Calculated properties

When the reaction AlCl3 → AlCl2* + Cl* (dissociative adsorption) on clean W(110) (in-plane supercell area 1.13 nm²) is calculated with r²SCAN+rVV10, the d(Al–Cl) at the TS (bond cleaved) is 2.31 Å and the lower bound on the TS imaginary frequency is 39 cm^-1.